Task: estimate the r2SCAN+rVV10 result for substitutional vanadium on the aluminum site in ordered AlSb0.5As0.5 in P-4m2 (an ordered alloy).
Answer: distance from the V atom to its nearest neighbour, As (charge 0) 2.50 Å, displacement of the V atom from the lattice site (charge 0) 0.09 Å, distance from the V atom to its nearest neighbour, As (charge -1) 2.52 Å and displacement of the V atom from the lattice site (charge -1) 0.26 Å